Computed values

We ran DFT (r2SCAN) on InMg5Pd6 [Immm] and found that its color coordinate L* is 83, its CIELAB a* is 2, its CIELAB yellow-blue coordinate b* is 14 and its chroma C* is 14.
We ran DFT (r2SCAN) on SrCaPdAu [F-43m] and found that its color coordinate L* is 82, its CIELAB a* is 0.00, its CIELAB yellow-blue coordinate b* is 7 and its chroma C* is 7.
When BiMg4Rh [C2/c] is calculated with DFT (r2SCAN), the color coordinate L* is 76, the CIELAB a* is 2, the CIELAB yellow-blue coordinate b* is -3 and the chroma C* is 4.
When FePd6Y [P4/mmm] is calculated with DFT (r2SCAN), the color coordinate L* is 77, the CIELAB a* is 0.00, the CIELAB yellow-blue coordinate b* is -6 and the chroma C* is 6.
When Ge2Ir2MgZn3 [P3m1] is calculated with DFT (r2SCAN), the color coordinate L* is 74, the CIELAB a* is 2, the CIELAB yellow-blue coordinate b* is -3 and the chroma C* is 4.
When Ag6Al5Ga [C2/m] is calculated with DFT (r2SCAN), the color coordinate L* is 89, the CIELAB a* is 1, the CIELAB yellow-blue coordinate b* is 1 and the chroma C* is 1.
When IrLaSi3 [I4mm] is calculated with DFT (r2SCAN), the color coordinate L* is 77, the CIELAB a* is 3, the CIELAB yellow-blue coordinate b* is 2 and the chroma C* is 3.
We ran DFT (r2SCAN) on CrRu3V4 [Pmmm] and found that its color coordinate L* is 83, its CIELAB a* is -2, its CIELAB yellow-blue coordinate b* is -1 and its chroma C* is 2.
When Mo2N [R-3m] is calculated with DFT (r2SCAN), the color coordinate L* is 76, the CIELAB a* is 3, the CIELAB yellow-blue coordinate b* is -3 and the chroma C* is 5.
When Ag3Er3Ga8 [Immm] is calculated with DFT (r2SCAN), the color coordinate L* is 82, the CIELAB a* is 0.00, the CIELAB yellow-blue coordinate b* is 0.00 and the chroma C* is 0.00.
We ran DFT (r2SCAN) on Ca5YMg6 [Immm] and found that its color coordinate L* is 79, its CIELAB a* is 3, its CIELAB yellow-blue coordinate b* is 2 and its chroma C* is 4.
We ran DFT (r2SCAN) on MoSc [P4/nmm] and found that its color coordinate L* is 78, its CIELAB a* is 0.00, its CIELAB yellow-blue coordinate b* is 3 and its chroma C* is 3.
When Al8Ca3 [Immm] is calculated with DFT (r2SCAN), the color coordinate L* is 80, the CIELAB a* is -1, the CIELAB yellow-blue coordinate b* is -4 and the chroma C* is 4.
We ran DFT (r2SCAN) on BIrLaRh2 [P4/mmm] and found that its color coordinate L* is 77, its CIELAB a* is -2, its CIELAB yellow-blue coordinate b* is 0.00 and its chroma C* is 2.
We ran DFT (r2SCAN) on Ag5In2Sn2 [P-1] and found that its color coordinate L* is 91, its CIELAB a* is -1, its CIELAB yellow-blue coordinate b* is 0.00 and its chroma C* is 1.
When Mg6Rh [Cmcm] is calculated with DFT (r2SCAN), the color coordinate L* is 86, the CIELAB a* is 1, the CIELAB yellow-blue coordinate b* is -2 and the chroma C* is 2.